Simulation summary

At the HSE06+D3(BJ) level, RhAg2I6 in R-3 (remark: doubtful: it includes the strain energy of another functional's geometry) shows a formation energy of -0.57 eV per atom. At the HSE06 level, the (100) surface plane of In3YMg2 in Cmmm (thickness t = 4.5 Å) shows a computed electronic band gap of 0.00 eV. According to LDA, the (11-20) surface of KTiS2 in R3m (7.1 Å film) has an ionisation energy of 2.37 eV. At the PBEsol level, the (110) surface plane of Ta2NbV2C5 in I4/mmm (thickness t = 4.3 Å) shows a surface formation energy of 1.78 J/m². At the PBEsol level, Zr7Te in Fm-3m shows a density of electronic states g(E) within roughly 0.4 eV on either side of the Fermi level of 1.155 states/eV per atom. At the SCAN+rVV10 level, a neutral Ta vacancy defect in Ru4TaTi3 in P4/mmm (vs. pure elements, 32 atoms/cell) (remark: doubtful: it includes the strain energy of another functional's geometry) shows a formation energy E_f of 2.20 eV. According to SevenNet-0 (machine-learned potential), Ba2SrSTeSe in Pm has a formation energy of -1.99 eV per atom. According to r²SCAN, a neutral Se interstitial in Pd3Se2 in R32 (45-atom cell) has a largest atomic shift in the host crystal of 2.291 Å. According to GW (G₀W₀@r2SCAN), coesite (silica) has a computed largest energy gap near the Fermi level of 8.997 eV and a computed electronic gap between occupied and empty levels of 8.997 eV. In experiments on SiO2 (quartz, P3121), the band gap is 9.0 eV (approximate). According to HSE06, the (010) surface plane of Zn5SeTe4 in Cm (thickness t = 8.5 Å) has an ionisation energy of 5.84 eV. According to HSE06, V4Mo2MnFe in Pmm2 has a bulk modulus of 253 GPa. At the r2SCAN+D3(BJ)-ATM level, the (110) surface of Sc3GaO in Cmcm (9.5 Å film) shows a density of electronic states g(E) within roughly 0.2 eV on either side of the Fermi level of 0.842 states/eV per atom.